| Crystal | Symmetry | System | Functional | Remark | Result | expt. |
|---|---|---|---|---|---|---|
| NbYGe | P4/nmm | - | r2SCAN meta-GGA | without LO-TO splitting | ω_max(Γ) 245 cm-1 | - |
| Ta₂BaO₆ | P3̄1m | +3% biaxial (112̄0) strain at constant perpendicular cell length | HSE06 hybrid DFT | - | computed direct gap Eg,dir 5.837 eV | unstrained Ta2BaO6 (tetragonal, P4/mbm): band gap 3.8 eV |